{"compound": "sodium hexafluorobismuthate(001)", "space_group": "Fm3̄m", "system": "13.0 Å film", "method": "r²SCAN", "specific surface energy [J/m2]": 0.11}
{"compound": "CdHgTe2", "space_group": "Pmn21", "system": "(100) surface, 9.2 Å film", "method": "TPSS", "remark": "doubtful: it includes the strain energy of another functional's geometry", "specific surface energy [J/m2]": 0.09}